Computed values

## Nb2O5 (I4/mmm)
PBE results
remark: doubtful: it includes the strain energy of another functional's geometry
ΔHf: -2.6 eV atom⁻¹
lab value: Nb2O5 (phase not stated): formation enthalpy = -1945.4 kJ/mol

## Al3Co2 (No. 166)
PBEsol results
ΔHf: -0.2 eV atom⁻¹

## SrC2N2S2 (No. 15)
PBEsol results
ΔHf: -0.5 eV atom⁻¹

## GePb2O6 (No. 21)
r2SCAN results
ΔHf: -0.9 eV atom⁻¹

## AlIn5SbAs5 (Pm)
PBE results
remark: doubtful: it includes the strain energy of another functional's geometry
ΔHf: -0.2 eV atom⁻¹

## TaMoTe4 (P-6m2)
PET-OMat-S (machine-learned potential) results
remark: doubtful: it includes the strain energy of another functional's geometry
ΔHf: -0.3 eV atom⁻¹

## AlGaP2 (No. 8), ordering with Cm symmetry, 50% of pairs unlike
AM05 results
remark: doubtful: it includes the strain energy of another functional's geometry
ΔHf: -0.5 eV atom⁻¹

## CrP (No. 194)
MACE-MPA-0 (machine-learned potential) results
ΔHf: -0.1 eV atom⁻¹
lab value: CrP (Pnma): formation enthalpy = -106.7 kJ/mol (298 K)

## Pb2HfTiO6 (P4mm)
SevenNet-0 (machine-learned potential) results
ΔHf: -2.5 eV atom⁻¹

## SnO (Cmc21)
PBE+D3(BJ) results
ΔHf: -1.2 eV atom⁻¹
lab value: SnO (P4/nmm): formation enthalpy = -68.4 kcal/mol (single crystal, 298 K)

## wurtzite ZnSe (P63mc)
revPBE+D3(BJ) results
ΔHf: -0.6 eV atom⁻¹
lab value: ZnSe (F-43m): formation enthalpy = -163.2 kJ/mol (298 K)

## Ru2GeSi (No. 11)
PBEsol results
ΔHf: -0.4 eV atom⁻¹